an O vacancy with added NH near the interface of amorphous SiO2 on amorphous InGaZnO4 (1.6 Å into the amorphous SiO2 from interface 1) was studied in DFT-r2SCAN (remark: one site in one model; shallow levels aren't counted), where its lowest-formation-energy charge state across the whole amorphous InGaZnO₄ band gap equals 0.00 e.